Computed values

According to BLYP, tetragonal CuN<sub>2</sub>P [I-42d] has a computed band gap of 1.9 eV. In the lab, unstrained IrNb (phase not stated) shows a band gap of 0 eV (a metal, no gap). According to r2SCAN meta-GGA, tetragonal IrNb [P4/mmm] (-0.5% uniaxial deformation along [100]) has a computed band gap of 0.0 eV.